Simulation summary

compound, symmetry, system, theory, result
Sr2Ir3CuAs4, "P-4m2, #115", -, r²SCAN, bare intraband plasma frequency ħω_p 4.01 eV; lowest principal unscreened plasma frequency 2.42 eV; lowest-energy plasmon 16.41 eV; plasmonic quality factor −ε1/ε2 at 633 nm 0.49; solar absorptance αs (opaque) 43 %; luminous transmittance T_lum for a 10 nm thin film 47 %
Si(NH3)2F4, P21/c, -, HSE06, calculated lowest direct bandgap 8.87 eV; calculated SOC-corrected band gap 8.86 eV
LaIrAuSn2, P4/nmm, -, r²SCAN, calculated band gap 0.00 eV
Ni7InAs2, "I4/mmm, #139", -, r²SCAN, plasma frequency 3.81 eV; root-mean-square Fermi velocity 3.59 ×10⁵ m/s; ρ0 × λ 14.7 ×10⁻¹⁶ Ω m²; minimum unscreened plasma frequency 3.70 eV; max. plasma freq. 3.87 eV; resistivity scaling figure of merit ρλ for the best axis 13.7 ×10⁻¹⁶ Ω m²
LaPdSbO6, "P-31c, #163", -, r²SCAN, effective mass of holes in the a–b plane 7.0 m0; hole eff. mass (c direction) 3.7 m0
BaBi2Te4, Cmcm, -, r²SCAN+rVV10, mean Ba Bader volume 29.4 Å^3; mean Bi Bader volume 26.6 Å^3; mean Te Bader volume 44.2 Å^3
C15H17N5O, "P-1, #2", -, r²SCAN+rVV10 shifted to the HSE06 gap, long-wavelength index of refraction 1.87; ε∞ 3.51; real refractive index (589 nm) 2.01; long-wavelength birefringence 0.613; Δn(589 nm) 0.897; photon energy at which the direct absorption coefficient reaches 1 μm⁻¹ 3.00 eV
Ca2CuZn3Ge4, "P-4m2, #115", -, r²SCAN, reflectance trough wavelength 530 nm; reflectance at the dip 44 %
ordered Ta0.75Nb0.25Zn2, "P3m1, #156", -, r²SCAN, reflectivity (450 nm) 48 %; reflectivity (550 nm) 50 %; reflectivity (633 nm) 59 %; reflectivity (650 nm) 60 %
Nb3WMo, "C2/m, #12", -, r²SCAN, stiffness coefficient c11 310 GPa; stiffness coefficient c12 162 GPa; stiffness coefficient c13 187 GPa; stiffness coefficient c22 304 GPa; stiffness coefficient c23 197 GPa; stiffness coefficient c33 263 GPa
LuBiCl6, "C2, #5", -, r²SCAN+rVV10, electron effective mass me* along the b direction 3.0 m0; electron effective mass along the a axis 3.5 m0; effective electron mass along c* 19 m0
K3SnSb3, "Cm, #8", -, r²SCAN+rVV10, total DOS at the Fermi energy calculated with SOC 0.005 per eV per atom
LiAlS2, "Pna21, #33", -, HSE06, calculated band gap 5.32 eV
TlBa2LaCu2O7, "Pmm2, #25", -, r²SCAN+U, n(O 2p) per atom summed over filled states 5.1; occupied O 2p band centre relative to the VBM -1.84 eV
La2PdSb2, "P63mc, #186", Mössbauer signal from 121Sb nuclei, r²SCAN+rVV10, mean isomer shift δ with respect to InSb 1.50 mm/s
La4Ni2InGe4, C2/m, -, r²SCAN, reflectivity (450 nm) 49 %; reflectivity (550 nm) 50 %; reflectivity (633 nm) 53 %; reflectivity (650 nm) 53 %